Computed values

layered hexagonal AlN(0001) slab, 10.5 Å film | SCAN | theoretical band gap 3.8 eV; vs experiment: bulk AlN (phase not stated): band gap 6.2 eV (298 K, second group's measurement, ±0.1 eV, optical absorption)
ZrTiSi2 [Pmn21], (100) surface, 7.5 Å film | PBE | surface energy 1.8 J/m2